Simulation summary

According to r2SCAN meta-GGA, K₉Y₃Si₁₂O₃₂F₂ (No. 2) has a C44 of 43.5 GPa, a C55 of 25.1 GPa, a C66 of 33.5 GPa, a C14 of 3.7 GPa, a C15 of -0.3 GPa and a C16 of 1.8 GPa.